First-principles data

Compound & Symmetry & Case & Functional & Result \\
\hline
tetragonal Al$_3$P$_2$As & I$\bar{4}$m2, no. 119 & +0.5% biaxial strain in the (001) plane & GFN1-xTB (tight binding) & min. optical phonon freq. at Γ (imag. as negative) 83.12 cm^-1 \\
Y5Ag & P4/mmm & - & SevenNet-0 (machine-learned potential) & elastic tensor component C$_{44}$ 5.32 GPa; VRH Poisson's ratio 0.424; longitudinal sound velocity v$_l$ (polycrystalline) 3.410 km/s; aggregate shear-wave velocity V$_S$ 1.236 km/s; elastic Debye temperature θ$_D$ 134.5 K \\
hexagonal carborundum & P$\bar{6}$m2, no. 187 & - & DFT-PBEsol & density of states N(E) averaged over approximately E$_F$ ± 0.2 eV 0.288 states/eV per atom; mean Fermi speed 10.78 10⁵ m/s; energy difference ΔE with respect to the P63mc phase 1237 meV per atom \\
hexagonal BeZn$_2$SeTe$_2$ & P6$_3$mc, no. 186 & - & r2SCAN+D3(BJ)-ATM & directionally averaged hole effective mass (harmonic mean) 0.314 m_0 \\
Ti2WPd & P4/mmm & - & DFT-r2SCAN & phonon-limited in-plane resistivity ρ$_{ab}$ at 300 K 15.11 μΩ cm; phonon-limited electrical resistivity ρ$_c$ at 300 K 28.30 μΩ cm; electron-phonon coupling strength λ 0.386; electron MFP at 300 K 7.445 nm \\
WP2 & C2/m & -1.5% biaxial strain in the (100) plane & PET-OMat-S (machine-learned potential) & E$_{strained}$ − E$_{unstrained}$ 6.734 meV per atom; ⟨σ$_∥$⟩ (tension positive) -4.941 GPa \\
tetragonal ordered AlP$_{0.4}$As$_{0.6}$ & I$\bar{4}$m2, no. 119 & - & N12-SX & calculated E$_{gap}$ 2.24 eV \\
MgYCuGa & F-43m & - & DFT-HSE06 & min. optical phonon freq. at Γ (imag. as negative) 99.58 cm^-1 \\
tetragonal Ti$_8$Mo$_2$CuNi & I4/mmm, no. 139 & - & DFT-r2SCAN & mass density 6.233 g/cc; nearest-neighbor distance averaged over all atoms 2.673 angstrom; cell length a 4.424 angstrom; unit-cell parameter c 18.98 angstrom; Cu-site bond length averaged over the 8 nearest neighbours 2.659 angstrom \\
rhombohedral ScIn$_3$Se$_6$ & R3, no. 146 & - & DFT-PBEsol & B$_0$ 67 GPa \\
H2AlBr5 & P1 & - & r2SCAN+D3(BJ) & mass density 3.240 g/cc; nearest-neighbor distance averaged over all atoms 1.837 angstrom; cell length a 5.432 angstrom; lattice parameter b 6.804 angstrom; unit-cell parameter c 6.885 angstrom; Al-site bond length averaged over the 4 nearest neighbours 2.325 angstrom \\
La3RuZn2 & P4/mmm & - & vdW-DF-cx & enthalpy of formation -0.22 eV per atom \\